Calculated properties

Experiment gives unstrained HfSiO4 (amorphous) a band gap of 6.0 eV. At the DFT (PBEsol) level, HfSiO4 (hafnium(IV) silicate) (F-43m) (-1% (111) biaxial strain) shows a calculated Eg of 5.05 eV.
At the GW (G0W0 from PBE) level, layered LiCoO2 (R-3m) shows a calculated Eg of 1.88 eV.
According to WC, a 2D sheet of IrAsI has a calculated Eg of 0.00 eV.
When CdTe (F-43m) is measured, the band gap is 1.5 eV (sphalerite, at Γ). According to GW (G0W0 from PBE), zincblende cadmium(II) telluride has a calculated Eg of 1.45 eV.
According to hybrid DFT (HSE06), In4PAs2Sb (Pm) (remark: doubtful: the step to a band edge, which was taken from another method's bands, may not hold here) has a calculated Eg of 0.00 eV.
At the PW91 level, In3GaN4 (P-43m) (-0.75% (001) biaxial strain) (remark: doubtful: the gap is so narrow that the bands may be crossed or inverted) shows a calculated Eg of 0.11 eV.
At the r2SCAN+D3(BJ) level, Ti2ZrS6 (P-3m1) (using the Hf2ZrS6 cell parameters) shows a calculated Eg of 0.58 eV.
At the DFT (LDA) level, As2FeAlSe6 (R3m) shows a calculated Eg of 0.00 eV.